DFT results

We ran SevenNet-0 (machine-learned potential) on S-site Cl (Cl_S) (next to 3 Re) in SnReS4 (space group P-6m2, no. 187) (1 in 16) (remark: doubtful: it includes the strain energy of another functional's geometry) and found that its substitution energy is -0.1 eV.
We ran r²SCAN on O-site N (N_O) (site 2 of 4) in Li4SiO4 (space group P-1, no. 2) (1 in 16) (remark: doubtful: it includes the strain energy of another functional's geometry) and found that its substitution energy is 5.6 eV.
When Zr substituting for Ti in TiAlO3 (space group R-3) (1 in 8) is calculated with GGA-PBE, the substitution energy is -0.3 eV.
When P substituting for C in Ti5C2N3 (space group C2/m) (1 in 6) is calculated with r²SCAN+D3(BJ)-ATM, the substitution energy is 2.1 eV.
We ran PET-OMat-S (machine-learned potential) on S-site As (As_S) (next to 3 Hf) in HfZrS2Se2 (space group P3m1, no. 156) (1 in 8) (remark: doubtful: it includes the strain energy of another functional's geometry) and found that its substitution energy is 2.6 eV.
When S-site P (P_S) (site 2 of 4) in W3MoS4Te4 (space group Pm, no. 6) (1 in 8) is calculated with PBE+D3(BJ), the substitution energy is 1.1 eV.
When Al-site Cd (Cd_Al) (next to 4 As) in Ga2Al2SbAs3 (space group C2, no. 5) (1 in 12) is calculated with r²SCAN (remark: doubtful: it includes the strain energy of another functional's geometry), the substitution energy is 1.1 eV.
When Ti-site Ni (Ni_Ti) in BaSrTi2O6 (space group Amm2, no. 38) (1 in 8) is calculated with GGA-PBEsol, the substitution energy is 8.3 eV.
When Hf-site Mo (Mo_Hf) in HfTa2C3 (space group I4/mmm, no. 139) (1 in 5) is calculated with LDA (remark: doubtful: it includes the strain energy of another functional's geometry), the substitution energy is 2.1 eV.
When S-site Te (Te_S) in ZrS (space group P4/nmm, no. 129) (1 in 16) is calculated with SevenNet-0 (machine-learned potential), the substitution energy is 1.6 eV.
When Sn-site Ge (Ge_Sn) in SnSiO4 (space group P21, no. 4) (1 in 6) is calculated with SCAN (remark: doubtful: it includes the strain energy of another functional's geometry), the substitution energy is -0.8 eV.
When Te substituting for Se in CdZnSSe (space group R3m) (1 in 7) is calculated with PET-OMAD-S+D3(BJ) (machine-learned potential), the substitution energy is 0.5 eV.
When Zn-site Al (Al_Zn) in Hg2ZnTe3 (space group Cm, no. 8) (1 in 5) is calculated with PET-OMAD-S (machine-learned potential), the substitution energy is 0.0 eV.
When W-site Cr (Cr_W) in WSnSe4 (space group P-6m2, no. 187) (1 in 4) is calculated with LDA (remark: doubtful: it includes the strain energy of another functional's geometry), the substitution energy is 0.5 eV.
We ran rev-vdW-DF2 on Se-site P (P_Se) (next to 2 Ge and 1 Sn) in SnGeSe4 (space group P2/m, no. 10) (1 in 16) and found that its substitution energy is 1.3 eV.
We ran PW91 on Zn-site Li (Li_Zn) in Mg3ZnO4 (space group Pm-3m, no. 221) (1 in 4) (remark: doubtful: it includes the strain energy of another functional's geometry) and found that its substitution energy is -0.2 eV.
When Te-site P (P_Te) (6-fold site) in rhombohedral Sb2Te3 (1 in 21) is calculated with PET-OMAD-S+D3(BJ) (machine-learned potential), the substitution energy is 0.8 eV.
We ran GGA-PBEsol on S-site Br (Br_S) (site 3 of 6) in HgZnS2 (space group Cm, no. 8) (1 in 18) and found that its substitution energy is 0.7 eV.
When Pt-site Ir (Ir_Pt) (6-fold site) in KPt2Se3 (space group R-3m, no. 166) (1 in 8) is calculated with GGA-PBE (remark: doubtful), the substitution energy is 0.9 eV.
When Fe substituting for Mo (site 1 of 2) in MoSiC2 (space group P3m1) (1 in 8) is calculated with GGA-PBEsol, the substitution energy is 0.4 eV.
We ran GGA-PBE on Ba-site La (La_Ba) in KBa4Sb3O (space group Fmmm, no. 69) (1 in 16) (remark: doubtful) and found that its substitution energy is 0.0 eV.
When As-site Ge (Ge_As) in Al3P2As (space group P3m1, no. 156) (1 in 4) is calculated with PBE+D3(BJ) (remark: doubtful: it includes the strain energy of another functional's geometry), the substitution energy is 1.8 eV.
When S-site Sb (Sb_S) (site 4 of 7) in W2Mo2S7Se (space group Cm, no. 8) (1 in 14) is calculated with GGA-PBE (remark: doubtful: it includes the strain energy of another functional's geometry), the substitution energy is 2.7 eV.
We ran MACE-MPA-0+D3(BJ) (machine-learned potential) on Ga-site Ge (Ge_Ga) (next to 1 Ga, 2 Se and 1 Te) in Ga3Te2Se (space group C2/m, no. 12) (1 in 18) and found that its substitution energy is 0.8 eV.